First-principles data

| Compound | Symmetry | Method | Remark | Formation energy per atom [eV per atom] |
|---|---|---|---|---|
| MgZnNa4Si2Se8 | Amm2, No. 38 | LDA | doubtful: it includes the strain energy of another functional's geometry | -0.79 |
| Ti2Co2NiSi4 | P-3m1, No. 164 | HSE06 | doubtful: it includes the strain energy of another functional's geometry | -0.46 |
| SrY2S3 | P-3m1, No. 164 | SevenNet-l3i5 (machine-learned potential) | - | -2.03 |
| SnGe4C | I-4m2, No. 119 | r²SCAN | - | 0.51 |
| Y2Pt10AlGa3 | Amm2, No. 38 | PBEsol | - | -0.89 |
| Hf2N2O | P2_1/m, No. 11 | PBEsol | - | -2.21 |
| TaV3Pt4 | Fmm2, No. 42 | r²SCAN | - | -0.62 |
| Ir5Co4 | I4/mmm | r²SCAN+rVV10 | not the ground state; doubtful: it includes the strain energy of another functional's geometry | 0.09 |